Simulation summary

Gd-doped polar orthorhombic HfO₂ (Pca2₁) with Gd on 6.25% of cation sites and charge-compensating vacancies on 1.56% of O sites, lattice-matched to the polar phase's (001) plane under +3% biaxial strain, own minimum-energy orientation, cation disorder from a single Hf₃₀Gd₂O₆₃ SQS
functional: DFT-PBEsol
remark: not checked against measurements
short lattice constant of the pseudocubic cell: 4.950 Å
median of the three pseudocubic lattice parameters: 5.187 Å
largest pseudocubic lattice parameter: 5.404 Å

monoclinic Hf₀.₅Zr₀.₅O₂ of space group P21/c doped with La at a 3.12% cation-site fraction and H at a 1.56% anion-site fraction, zero pressure, one Zr₁₆Hf₁₅LaO₆₃H SQS
functional: r2SCAN+rVV10
remark: not checked against measurements
short lattice constant of the pseudocubic cell: 5.128 Å
median of the three pseudocubic lattice parameters: 5.220 Å
largest pseudocubic lattice parameter: 5.284 Å

Sr-doped polar orthorhombic ZrO₂ (Pca2₁) with Sr on 6.25% of cation sites and charge-compensating vacancies on 3.12% of O sites, lattice-matched to the polar phase's (111) plane under -2% biaxial strain, own minimum-energy orientation, cation disorder from a single Zr₃₀Sr₂O₆₂ SQS
functional: DFT-r2SCAN
remark: not checked against measurements
short lattice constant of the pseudocubic cell: 5.055 Å
median of the three pseudocubic lattice parameters: 5.129 Å
largest pseudocubic lattice parameter: 5.268 Å

ZrO₂ in the tetragonal P42/nmc structure with Al replacing 6.25% of the cations and H replacing 3.12% of the anions, zero pressure, one Zr₃₀Al₂O₆₂H₂ SQS
functional: DFT-PBEsol
remark: not checked against measurements
short lattice constant of the pseudocubic cell: 5.049 Å
median of the three pseudocubic lattice parameters: 5.050 Å
largest pseudocubic lattice parameter: 5.179 Å

antipolar orthorhombic (Pbca) Hf₀.₅Zr₀.₅O₂ doped with 6.25 cat.% Sn, lattice-matched to the polar phase's (001) plane under 0% biaxial strain, own minimum-energy orientation, cation disorder from a single Hf₁₅Zr₁₅Sn₂O₆₄ SQS
functional: DFT-PBEsol
remark: not checked against measurements
short lattice constant of the pseudocubic cell: 5.009 Å
median of the three pseudocubic lattice parameters: 5.033 Å
largest pseudocubic lattice parameter: 5.248 Å

monoclinic (P21/c) HfO2 with Se on 1.56% of the anion sites, stress-free, Hf32O63Se cell
functional: DFT-HSE06
remark: not checked against measurements
short lattice constant of the pseudocubic cell: 5.140 Å
median of the three pseudocubic lattice parameters: 5.219 Å
largest pseudocubic lattice parameter: 5.275 Å

O-deficient, Zn-doped monoclinic ZrO₂ (P21/c), 3.12% of cation sites holding Zn and 1.56% of O sites empty for charge neutrality, lattice-matched to the polar phase's (001) plane under +2% biaxial strain, own minimum-energy orientation, cation disorder from a single Zr₃₁ZnO₆₃ SQS
functional: r2SCAN+rVV10
remark: not checked against measurements
short lattice constant of the pseudocubic cell: 5.154 Å
median of the three pseudocubic lattice parameters: 5.160 Å
largest pseudocubic lattice parameter: 5.369 Å

ZrO₂ + 12.5 at.% La + 6.25 at.% Mo (cation basis), orthorhombic Pbca, antipolar, zero pressure, one Zr₂₆La₄Mo₂O₆₄ SQS
functional: DFT-PBEsol
remark: not checked against measurements
short lattice constant of the pseudocubic cell: 5.107 Å
median of the three pseudocubic lattice parameters: 5.142 Å
largest pseudocubic lattice parameter: 5.304 Å

antipolar o-Hf₀.₇₅Zr₀.₂₅O₂ (Pbca) with 12.5% Sc cation substitution compensated by 3.12% vacancies on the O sublattice, zero pressure, one Hf₂₁Zr₇Sc₄O₆₂ SQS
functional: DFT (LDA)
remark: not checked against measurements
short lattice constant of the pseudocubic cell: 4.970 Å
median of the three pseudocubic lattice parameters: 5.035 Å
largest pseudocubic lattice parameter: 5.143 Å

ZrO₂ in the tetragonal P42/nmc structure with Pr replacing 18.8% of the cations, charge-balanced by vacancies on 4.69% of the O sites, zero pressure, one Zr₂₆Pr₆O₆₁ SQS
functional: DFT (LDA)
remark: not checked against measurements; the tetragonal cell is distorted, and is tetragonal only on average; nearer to cubic than to tetragonal
short lattice constant of the pseudocubic cell: 5.130 Å
median of the three pseudocubic lattice parameters: 5.137 Å
largest pseudocubic lattice parameter: 5.142 Å

polar orthorhombic (Pca21) ZrO2 with uncompensated vacancies on 1.56% of the O sites, clamped to the polar phase's (111) plane at +2% biaxial strain, in its own lowest orientation, Zr32O63 cell
functional: r2SCAN+rVV10
remark: not checked against measurements
short lattice constant of the pseudocubic cell: 5.105 Å
median of the three pseudocubic lattice parameters: 5.109 Å
largest pseudocubic lattice parameter: 5.315 Å

HfO₂ + 6.25 at.% La + 6.25 at.% Nb (cation basis), orthorhombic Pbca, antipolar, lattice-matched to the polar phase's (001) plane under -2% biaxial strain, own minimum-energy orientation, cation disorder from a single Hf₂₈La₂Nb₂O₆₄ SQS
functional: DFT-PBEsol
remark: not checked against measurements
short lattice constant of the pseudocubic cell: 4.955 Å
median of the three pseudocubic lattice parameters: 5.147 Å
largest pseudocubic lattice parameter: 5.244 Å

monoclinic ZrO₂, space group P21/c, with La on 12.5% and W on 6.25% of cation sites, zero pressure, one Zr₂₆La₄W₂O₆₄ SQS
functional: DFT-r2SCAN
remark: not checked against measurements; the monoclinic phase is strongly distorted
short lattice constant of the pseudocubic cell: 5.188 Å
median of the three pseudocubic lattice parameters: 5.238 Å
largest pseudocubic lattice parameter: 5.497 Å

monoclinic (P21/c) ZrO2 with La on 3.12% of the cation sites and H on 1.56% of the anion sites, stress-free, one quasi-random Zr31LaO63H cell
functional: r2SCAN+rVV10
remark: not checked against measurements
short lattice constant of the pseudocubic cell: 5.145 Å
median of the three pseudocubic lattice parameters: 5.244 Å
largest pseudocubic lattice parameter: 5.297 Å

monoclinic (P21/c) ZrO2 with Ca on 6.25% of the cation sites and compensating vacancies on 3.12% of the O sites, clamped to the polar phase's (001) plane at +2% biaxial strain, in its own lowest orientation, one quasi-random Zr30Ca2O62 cell
functional: DFT-PBEsol
remark: not checked against measurements
short lattice constant of the pseudocubic cell: 5.166 Å
median of the three pseudocubic lattice parameters: 5.180 Å
largest pseudocubic lattice parameter: 5.310 Å

Ti-doped t-Hf₀.₂₅Zr₀.₇₅O₂ (P42/nmc, 6.25% Ti on cation sites), zero pressure, one Zr₂₃Hf₇Ti₂O₆₄ SQS
functional: DFT (LDA)
remark: not checked against measurements
short lattice constant of the pseudocubic cell: 5.013 Å
median of the three pseudocubic lattice parameters: 5.018 Å
largest pseudocubic lattice parameter: 5.104 Å